DFT results

Co2PdNi6 [No. 12] by EAM (force field) -> shear modulus (VRH average) 69.09 GPa, E_Hill 183.0 GPa, ν (Hill average) 0.325, polycrystalline P-wave velocity 5.351 km/s, transverse wave speed c_T in a polycrystalline solid 2.727 km/s, θ_D from elastic constants 403.7 K
Cd6Se5Te [No. 164] by PET-OMAD-S (machine-learned potential) -> shear modulus (VRH average) 27.51 GPa, E_Hill 72.04 GPa, elastic modulus C11 96.84 GPa, elastic modulus C12 41.54 GPa, elastic modulus C13 49.14 GPa, elastic modulus C33 92.69 GPa
Rb2AgCoCl6 [No. 164] by r²SCAN -> shear modulus (VRH average) 5.95 GPa, E_Hill 15.48 GPa, elastic modulus C11 30.56 GPa, elastic modulus C12 9.11 GPa, elastic modulus C13 1.66 GPa
YCo2In [No. 194] by MACE-MPA-0 (machine-learned potential) -> shear modulus (VRH average) 40.13 GPa, E_Hill 105.1 GPa, elastic modulus C11 145.9 GPa, elastic modulus C12 65.94 GPa, elastic modulus C13 65.85 GPa, elastic modulus C33 138.8 GPa
Fe6In2N [No. 123] by PET-OMat-S (machine-learned potential) -> shear modulus (VRH average) 52.41 GPa, E_Hill 134.7 GPa, elastic modulus C11 173.8 GPa, elastic modulus C12 68.59 GPa, elastic modulus C13 84.43 GPa, elastic modulus C33 125.7 GPa
Fe3Co4Si [No. 139] by MACE-MPA-0 (machine-learned potential) -> shear modulus (VRH average) 101.3 GPa, E_Hill 262.0 GPa, highest Γ-point phonon frequency of the simulation cell 321.3 cm-1, relative energy E_rel (reference: P4/mmm ordering) 7.325 meV per atom, ν (Hill average) 0.293, polycrystalline P-wave velocity 6.614 km/s
MnFe2Pt2Co5 [No. 99] by PET-OMat-S (machine-learned potential) -> shear modulus (VRH average) 78.01 GPa, E_Hill 204.4 GPa, elastic modulus C11 250.5 GPa, elastic modulus C12 129.7 GPa, elastic modulus C13 158.6 GPa, elastic modulus C33 218.8 GPa
TiCr2Ag9 [No. 123] by MACE-MPA-0 (machine-learned potential) -> shear modulus (VRH average) 26.23 GPa, E_Hill 71.51 GPa, elastic modulus C11 106.0 GPa, elastic modulus C12 77.57 GPa, elastic modulus C13 79.01 GPa, elastic modulus C33 101.0 GPa
CrPt6As [No. 123] by PET-OMat-S (machine-learned potential) -> shear modulus (VRH average) 37.08 GPa, E_Hill 103.7 GPa, elastic modulus C11 214.0 GPa, elastic modulus C12 159.5 GPa, elastic modulus C13 143.0 GPa, elastic modulus C33 207.1 GPa
Ta4Ir [No. 87] by PET-OMat-S (machine-learned potential) -> shear modulus (VRH average) 76.03 GPa, E_Hill 204.9 GPa, elastic modulus C11 321.8 GPa, elastic modulus C12 161.5 GPa, elastic modulus C13 188.3 GPa, elastic modulus C33 293.1 GPa
C10H8Br2F2Sb2Pt [No. 2] by rVV10 -> shear modulus (VRH average) 6.10 GPa, E_Hill 16.33 GPa, ν (Hill average) 0.339
Zr3TiC2Sn2 [No. 156] by PET-MAD-S 1.6 (machine-learned potential) -> shear modulus (VRH average) 80.37 GPa, E_Hill 194.7 GPa, elastic modulus C11 215.5 GPa, elastic modulus C12 55.27 GPa, elastic modulus C13 66.08 GPa, elastic modulus C33 206.2 GPa
KVSe2 [No. 194], keeping the KNbSe2 lattice by SG4 -> shear modulus (VRH average) 33.41 GPa, E_Hill 80.25 GPa, elastic modulus C11 90.78 GPa, elastic modulus C12 27.48 GPa, elastic modulus C13 14.79 GPa
Ga2Al4As5P [No. 156] by GGA-PBEsol -> shear modulus (VRH average) 40.48 GPa, E_Hill 102.6 GPa, elastic modulus C11 133.5 GPa, elastic modulus C12 50.16 GPa, elastic modulus C13 35.40 GPa
CoPt4Cu3 [No. 139] by PET-OMat-S (machine-learned potential) -> shear modulus (VRH average) 67.01 GPa, E_Hill 179.5 GPa, ν (Hill average) 0.339, polycrystalline P-wave velocity 4.210 km/s, transverse wave speed c_T in a polycrystalline solid 2.076 km/s, θ_D from elastic constants 289.6 K
Co2FeB2 [No. 127] by SevenNet-0 (machine-learned potential) -> shear modulus (VRH average) 76.63 GPa, E_Hill 209.9 GPa, elastic modulus C11 366.8 GPa, elastic modulus C12 246.6 GPa, elastic modulus C13 242.8 GPa, elastic modulus C33 270.0 GPa
NdIrSb [No. 109] by SevenNet-l3i5 (machine-learned potential) -> shear modulus (VRH average) 12.62 GPa, E_Hill 36.31 GPa, elastic modulus C11 108.8 GPa, elastic modulus C12 77.24 GPa, elastic modulus C13 96.91 GPa, elastic modulus C33 178.5 GPa
Zr3Au3Zn3Al2Ga [No. 2] by PET-OMat-S (machine-learned potential) -> shear modulus (VRH average) 42.41 GPa, E_Hill 112.7 GPa, ν (Hill average) 0.328, polycrystalline P-wave velocity 4.230 km/s, transverse wave speed c_T in a polycrystalline solid 2.140 km/s, θ_D from elastic constants 274.1 K
Mg3Mn3Se2Te4 [No. 156] by MACE-MPA-0 (machine-learned potential) -> shear modulus (VRH average) 11.95 GPa, E_Hill 32.39 GPa, elastic modulus C11 53.85 GPa, elastic modulus C12 29.58 GPa, elastic modulus C13 26.45 GPa, elastic modulus C33 64.43 GPa
TiGa12 [No. 204] by PET-OMat-S (machine-learned potential) -> shear modulus (VRH average) 11.01 GPa, E_Hill 31.01 GPa, elastic modulus C11 68.51 GPa, elastic modulus C12 49.86 GPa, elastic modulus C44 12.31 GPa, ν (Hill average) 0.408
YGeNO2 [No. 24] by MACE-MPA-0 (machine-learned potential) -> shear modulus (VRH average) 64.39 GPa, E_Hill 172.0 GPa, ν (Hill average) 0.336, polycrystalline P-wave velocity 6.551 km/s, transverse wave speed c_T in a polycrystalline solid 3.257 km/s, θ_D from elastic constants 484.1 K
Sr3Al3Si2SbO14 [No. 150] by CHGNet 0.3.0+D3(BJ) (machine-learned potential) -> shear modulus (VRH average) 41.21 GPa, E_Hill 108.8 GPa, elastic modulus C11 140.0 GPa, elastic modulus C12 64.41 GPa, elastic modulus C13 82.42 GPa, elastic modulus C33 181.6 GPa
Mg3Y4Sn [No. 166] by PET-OMAD-S (machine-learned potential) -> shear modulus (VRH average) 22.24 GPa, E_Hill 57.52 GPa, elastic modulus C11 92.33 GPa, elastic modulus C12 29.79 GPa, elastic modulus C13 16.07 GPa, elastic modulus C33 107.9 GPa
Li2SrCrO4 [No. 121] by LC-ωPBE -> shear modulus (VRH average) 44.66 GPa, E_Hill 115.1 GPa, elastic modulus C11 186.7 GPa, elastic modulus C12 60.22 GPa, elastic modulus C13 56.30 GPa, elastic modulus C33 119.2 GPa